compound; space group; case; functional; remark; result
GaAs; -; C dopant on an As site, charge -1, Td symmetry, local vibrational mode: the only one, 3-fold degenerate; DFT (r2SCAN); -; KE(defect C)/KE(mode) 0.94
Si:B (Fd-3m, [B] = 3.9×10²⁰ cm⁻³, 0.781% of Si sites); -; regularly spaced neutral dopants, constrained to the pristine r2SCAN cell, no SO coupling; TASK on r2SCAN geometries; the same calculation in HSE06 missed its lab check; "theoretical host band gap change from the same number of free holes alone (jellium countercharge, no dopant atoms) 0.009 eV; hole effective mass from the plasma frequency (undoped host in jellium, same p) 0.314 m0; ħω_p (unscreened, undoped host with jellium background, equal hole density) 1.30 eV"
a rearranged form of amorphous InGaZnO4 with OH, after adsorbing 1.7 HF per nm²; -; 1.16 nm² cell; r2SCAN+rVV10; "a rebuilt layer, which a real surface needn't reach; from a provisional projection; one patch of a glass that a learned potential made"; "F-Ga ICOHP (avg.), added F attached to 1 Ga -6.19 eV; mean ICOBI per F–Ga bond, added F with 1 Ga neighbors 0.56"
YAl; Cmcm, No. 63; anti-site disordering, LRO parameter 0.00, ordered = 1, random = 0; DFT-PBEsol; "even the perfect host changes shape in PBEsol, so it may not keep this structure; the lattice partly rebuilt itself on relaxing; a cell changed shape, which a film might not allow"; "root-mean-square displacement of atoms from their ideal lattice positions 1.5 Å; largest principal strain against the perfect crystal at equal volume (in any cell, uncertain by up to 2 points) 18.8 %"
clean Si(001)-2×1, with one Sn atom in the nearest like top site that isn't bonded to the site; -; reaction AsH3(g) → AsH2* + H* (dissociative adsorption) at the two atoms of one dimer (bare Si and bare Si), 2.36 nm² cell; r2SCAN+rVV10; "this method missed its lab check on barriers; the adsorbed state is at another site"; activation energy with respect to the adsorbed reactant 0.62 eV
c-In2O3; -; C-H pair (C_O–H_i), charge -1, C1 symmetry, local vibrational mode: the 3rd highest of 4, an asymmetric In-C-In stretch; PBEsol at r2SCAN's lattice; its lab check passed, but had no case like this; vibrational frequency in the harmonic approximation 670 cm-1
5-layer stack of WS2 in AbA BcB CaC AcA BaB stacking; -; stacking notation starts at the bottom, capitals mark anions; optB86b-vdW; not checked against measurements; "interlayer spacing between layers 1 and 2 from the bottom (nearest atomic planes) 3.066 Å; interlayer spacing between layers 2 and 3 from the bottom (nearest atomic planes) 3.065 Å; interlayer spacing between layers 3 and 4 from the bottom (nearest atomic planes) 3.073 Å; interlayer spacing between layers 4 and 5 from the bottom (nearest atomic planes) 3.066 Å"
adsorbate-free Ru(0001) surface; -; ordered monolayer of the phosphonic acid C4H11O3P (R-PO(OH)2 → RPO3H* + ½ H2, R = butyl), grafting density 3.17 molecules/nm², 1 per simulation cell; rev-vdW-DF2; -; "total number of gauche linkages in the tails 0 per cell; mean molecule–substrate bond count 3 per molecule; mean d(O_mol–Ru_surf) 2.25 Å"